compound; space group; case; functional; vacuum work function [eV]
Ti3Pt; Pm-3n; (210) surface; r2SCAN meta-GGA; 3.9
V2Ru; I4/mmm, No. 139; (101) surface; r2SCAN meta-GGA; 3.7
LaMoB4; Cmmm, No. 65; (110) surface; r²SCAN+rVV10; 3.4
Ra2S; P-3m1, No. 164; (01-11) surface; r²SCAN+D4; 2.2
CrTiN2; I41/amd, No. 141; (100) surface; r2SCAN meta-GGA; 3.3
La3Mg3Ni2Al; P-62m; (10-11) surface, no spin; DFT (PBEsol); 3.2
ScCuSn; F-43m, No. 216; (110) surface; r2SCAN meta-GGA; 4.1
TaVMo4; Cmmm; (331) surface; r2SCAN meta-GGA; 4.0
Ni20InSn2B6; Fm-3m, No. 225; (110) surface, ISPIN = 1; r2SCAN meta-GGA; 4.8
SrRhSn4; Cmcm, No. 63; (041) surface; r2SCAN meta-GGA; 3.8
Ti2BN; P21/m, No. 11; (113) surface; r2SCAN meta-GGA; 3.6
NaGe; I41/a; (100) surface; r2SCAN meta-GGA; 2.6
Zr2Co3Al; P63/mmc, No. 194; (10-11) surface; r2SCAN meta-GGA; 3.5
Cu4S3; P63/m, No. 176; (10-10) surface; r2SCAN meta-GGA; 6.0
W3BC; Cmcm, No. 63; (001) surface; r2SCAN meta-GGA; 4.3
PrNiSn3; Cmmm, No. 65; (131) surface, ISPIN = 1; r2SCAN meta-GGA; 3.9